First-principles data

amorphous InGaZnO_x (In/Ga/Zn molar ratio 3/2/1), O atom (neighbours Ga at 1.88 Å (which has 4 O), Zn at 2.07 Å (4 O), In at 2.10 Å (4 O), Zn at 2.49 Å (5 O); 2.48 Å from the defect) at an O vacancy (charge +2; the missing O was bonded to 1 In, 1 Ga and 2 Zn; nearest metals In at 2.2 Å, Zn at 2.3 Å, Ga at 2.5 Å, Zn at 2.6 Å and In at 3.6 Å)
functional: LAK on r2SCAN geometries
remark: such values missed their lab check; a learned potential made the glass; includes a lasting rearrangement of the glass
¹⁷O quadrupolar coupling constant C_Q: -4.51 MHz
quadrupolar asymmetry parameter η_Q: 0.73

amorphous oxide of Ga and Zn in the atomic ratio 5:1, O atom (bonded to 3 Ga; 3.59 Å from the defect) at an O vacancy holding two H (charge +2; as one H on metal and a hydroxyl; the missing O was bonded to 3 Ga; nearest metals Ga at 1.9 Å, Ga at 2.0 Å, Ga at 2.1 Å, Zn at 3.0 Å and Ga at 3.1 Å)
functional: HSE06 on r2SCAN geometries
remark: such values missed their lab check; a learned potential made the glass
¹⁷O quadrupolar coupling constant C_Q: 5.73 MHz

amorphous InGaZnO_x (In/Ga/Zn molar ratio 3/1/1), O atom (bonded to 4 In; 2.95 Å from the defect) at interstitial H (charge +1; as a hydroxyl; nearest metals Zn at 2.3 Å, Zn at 2.5 Å, In at 2.6 Å, In at 2.8 Å and In at 2.8 Å)
functional: LAK on r2SCAN geometries
remark: such values missed their lab check; a learned potential made the glass; includes a lasting rearrangement of the glass
¹⁷O quadrupolar coupling constant C_Q: 1.71 MHz

amorphous InGaZnO_x (In/Ga/Zn molar ratio 3/1/2), O atom (bonded to 1 In and 2 Ga; 2.58 Å from the defect) at interstitial H (charge -1; as a hydroxyl; nearest metals Zn at 2.4 Å, Zn at 2.5 Å, Ga at 2.9 Å, Ga at 3.2 Å and In at 3.3 Å)
functional: r²SCAN
remark: such values missed their lab check; a learned potential made the glass; it may ionize in a larger cell; metals trap two of the electrons, and in HSE06 such forms are almost never as stable as charge +1; includes a lasting rearrangement of the glass
¹⁷O quadrupolar coupling constant C_Q: 5.54 MHz
quadrupolar asymmetry parameter η_Q: 0.48

amorphous InGaZnO_x (In/Ga/Zn molar ratio 1/2/1), O atom (neighbours Ga at 1.81 Å (which has 4 O), Ga at 1.85 Å (4 O), In at 2.31 Å (3 O); 3.57 Å from the defect) at an O vacancy holding one H (charge -1; as H on metal; the missing O was bonded to 1 In, 1 Ga and 1 Zn; nearest metals In at 1.6 Å, Zn at 1.9 Å, Ga at 2.1 Å, Ga at 3.1 Å and Ga at 3.3 Å)
functional: r²SCAN
remark: such values missed their lab check; a learned potential made the glass; it may ionize in a larger cell; metals trap two of the electrons, and in HSE06 such forms are almost never as stable as charge +1; includes a lasting rearrangement of the glass
¹⁷O quadrupolar coupling constant C_Q: 4.95 MHz
quadrupolar asymmetry parameter η_Q: 0.62

a-Ga2O3, O atom (bonded to 3 Ga; 2.75 Å from the defect) at an O vacancy (charge +2; the missing O was bonded to 3 Ga; nearest metals Ga at 1.8 Å, Ga at 2.1 Å, Ga at 2.4 Å, Ga at 2.8 Å and Ga at 3.3 Å)
functional: LAK on r2SCAN geometries
remark: such values missed their lab check; a learned potential made the glass; the structure isn't a minimum in HSE06; includes a lasting rearrangement of the glass
¹⁷O quadrupolar coupling constant C_Q: 5.31 MHz

a-In2O3, O atom (bonded to 3 In; 3.49 Å from the defect) at interstitial H (charge -1; as H on metal; nearest metals In at 1.9 Å, In at 2.8 Å, In at 2.8 Å, In at 3.1 Å and In at 3.5 Å)
functional: r²SCAN
remark: such values missed their lab check; a learned potential made the glass; usually not the lowest form at this charge
¹⁷O quadrupolar coupling constant C_Q: 5.47 MHz
quadrupolar asymmetry parameter η_Q: 0.30

amorphous oxide of Ga and Zn in the atomic ratio 1:1, O atom (bonded to 1 Ga and 3 Zn; 3.19 Å from the defect) at an O vacancy (charge +2; the missing O was bonded to 2 Ga and 1 Zn; nearest metals Ga at 2.0 Å, Ga at 2.4 Å, Zn at 2.7 Å, Ga at 3.5 Å and Ga at 3.7 Å)
functional: LAK on r2SCAN geometries
remark: such values missed their lab check; a learned potential made the glass
¹⁷O quadrupolar coupling constant C_Q: 3.24 MHz

amorphous oxide of In and Ga in the atomic ratio 1:1, O atom (bonded to 2 In and 1 Ga at 1.81 to 2.17 Å) (the higher in coupling of 2 such), defect-free, quenched sample 7
functional: r²SCAN
remark: such values missed their lab check; a learned potential made the glass
¹⁷O quadrupolar coupling constant C_Q: 5.42 MHz
quadrupolar asymmetry parameter η_Q: 0.60

amorphous InGaZnO_x (In/Ga/Zn molar ratio 1/3/6), O atom (bonded to 2 Ga and 1 Zn; 2.84 Å from the defect) at an O vacancy holding one H (charge -1; as H on metal; the missing O was bonded to 1 Ga and 3 Zn; nearest metals Ga at 1.8 Å, Zn at 2.0 Å, Zn at 2.0 Å, Zn at 2.6 Å and In at 3.3 Å)
functional: r²SCAN
remark: such values missed their lab check; a learned potential made the glass; it may ionize in a larger cell; metals trap two of the electrons, and in HSE06 such forms are almost never as stable as charge +1
¹⁷O quadrupolar coupling constant C_Q: 4.27 MHz
quadrupolar asymmetry parameter η_Q: 0.67

amorphous oxide of In and Ga in the atomic ratio 1:5, O atom (bonded to 1 In and 2 Ga; 3.46 Å from the defect) at an O vacancy (charge 0; the missing O was bonded to 3 Ga; nearest metals Ga at 1.4 Å, Ga at 1.7 Å, Ga at 2.1 Å, Ga at 3.1 Å and Ga at 3.6 Å)
functional: HSE06 on r2SCAN geometries
remark: such values missed their lab check; a learned potential made the glass
¹⁷O quadrupolar coupling constant C_Q: 5.32 MHz

amorphous oxide of In and Zn in the atomic ratio 1:1, O atom (bonded to 3 In and 1 Zn; 2.70 Å from the defect) at an O vacancy holding two H (charge 0; as two H on metals; the missing O was bonded to 3 In and 1 Zn; nearest metals Zn at 1.9 Å, In at 2.1 Å, In at 2.2 Å, In at 2.8 Å and In at 3.0 Å)
functional: HSE06 on r2SCAN geometries
remark: such values missed their lab check; a learned potential made the glass
¹⁷O quadrupolar coupling constant C_Q: -2.51 MHz